According to transition-state theory on HSE06-D3(BJ)//r2SCAN+rVV10, dichlorobis(cyclopentadienyl)hafnium adsorbed on a full inhibitor layer of acetylacetone (enol) (bound by Hacac + NH2* → C5H7O2* + NH3; 3.4 per nm²) on amorphous Si3N4 surface with 4.3 NH2 nm⁻² and 4.3 NH nm⁻² (1.16 nm² cell) (remark: not checked against measurements; one patch of a glass that a learned potential made; the slab has a lower form; with estimated vibrations) has an activation energy for molecular desorption from the Arrhenius equation at 250 °C of 0.70 eV, a log10 of the first-order rate constant for molecular desorption in s⁻¹ at 150 °C of 9.3, a log10 of the first-order rate constant for molecular desorption in s⁻¹ at 250 °C of 10.9 and a log10 of the first-order rate constant for molecular desorption in s⁻¹ at 350 °C of 12.0.
According to transition-state theory on rev-vdW-DF2//r2SCAN+rVV10, aniline adsorbed on Si(100)(2×1) saturated with one NH2/H pair per dimer (all NH2 on one side of the row) (1.18 nm² cell) (remark: not checked against measurements) has an activation energy for molecular desorption from the Arrhenius equation at 250 °C of 0.53 eV, a log10 of the first-order rate constant for molecular desorption in s⁻¹ at 150 °C of 10.6, a log10 of the first-order rate constant for molecular desorption in s⁻¹ at 250 °C of 11.8, a log10 of the first-order rate constant for molecular desorption in s⁻¹ at 350 °C of 12.6 and a log10 of the first-order rate constant for molecular desorption in s⁻¹ at 450 °C of 13.1.
At the transition-state theory on r2SCAN+rVV10 level, Hf(NO3)4 adsorbed on OH-terminated a-MoO3 (4.1 OH/nm²) as a model for molybdenum native oxide (1.46 nm² cell) (remark: not checked against measurements; one patch of a glass that a learned potential made) shows an activation energy for molecular desorption from the Arrhenius equation at 250 °C of 1.15 eV, a log10 of the frequency factor for molecular desorption in s⁻¹ at 250 °C of 19.7, a log10 of the first-order rate constant for molecular desorption in s⁻¹ at 150 °C of 5.9, a log10 of the first-order rate constant for molecular desorption in s⁻¹ at 250 °C of 8.6, a log10 of the first-order rate constant for molecular desorption in s⁻¹ at 350 °C of 10.4 and a log10 of the first-order rate constant for molecular desorption in s⁻¹ at 450 °C of 11.6.
At the transition-state theory on rev-vdW-DF2//r2SCAN+rVV10 level, tetraisopropoxohafnium adsorbed on a full inhibitor layer of butanethiol (bound by BuSH → C4H9* + S* + ½ H2; 2.7 per nm²) on clean W(110) (1.48 nm² cell) (remark: not checked against measurements; its electronic state is in doubt; with estimated vibrations) shows an activation energy for molecular desorption from the Arrhenius equation at 250 °C of 0.80 eV, a log10 of the first-order rate constant for molecular desorption in s⁻¹ at 150 °C of 10.3 and a log10 of the first-order rate constant for molecular desorption in s⁻¹ at 250 °C of 12.2.